Formula & System & Functional & Remark & Result \\
\hline
bare β-Ga$_{2}$O$_{3}$ (010) surface & F atom (bonded to Mo; F-Mo 1.81 Å; one of 2 alike) of intact adsorbed MoF6, adsorbate coverage of 0.73 per nm² & r²SCAN ΔSCF on r²SCAN+rVV10 geometries & not checked against measurements; the surface is metastable, as it has a lower form; partly dissociated, with a bond stretched by over 18%; at best metastable, as a reacted form is lower; a bond of the surface opens & initial-state part of the F 1s shift (relative to F bonded to Mo in gaseous MoF6) -0.72 eV \\
clean hexagonal La$_{2}$O$_{3}$(0001) & F atom (bonded to 2 La of the surface) of reacted F2 (split into 2 × F (on La)), adsorbate coverage of 0.83 per nm² & r²SCAN ΔSCF on r²SCAN+rVV10 geometries & not checked against measurements; other products may be lower & initial-state part of the F 1s shift (relative to F bonded to F in gaseous F2) -5.44 eV \\